| formula | case | functional | remark | quadrupole coupling C_Q of ⁷¹Ga [MHz] |
|---|---|---|---|---|
| amorphous InGaZnO4 of low density (5.53 g/cm³) | Ga atom (bonded to 4 O at 1.82 to 1.88 Å), defect-free, quenched sample 3 | HSE06 on r²SCAN geometries | such values missed their lab check; a learned potential made the glass | -11.6 |